Simulation summary

We ran r2SCAN on ThZr2O6 (space group No. 162) and found that its ρ is 6.587 g/cc, its average nearest-neighbor distance is 2.130 Å, its unit-cell parameter a is 5.492 Å, its length of lattice vector c is 4.928 Å and its mean distance d_avg of the 6 nearest atoms from the Zr site is 2.102 Å. We ran PBEsol on L10 NiFe (space group No. 123) (+1% uniaxial strain along [001]) (remark: without LO-TO splitting) and found that its highest phonon wavenumber at q = 0 (without LO–TO splitting) is 295 1/cm. When Sn3Si5C4 (space group P3m1) is calculated with PBEsol, the calculated VBM–CBM gap is 0.00 eV. We ran PBE+D3(BJ) on a freestanding sheet of PbGeAs2 (remark: doubtful: the smearing may have much effect on the result) and found that its average in-plane Young's modulus Y_2D is 52.71 N/m.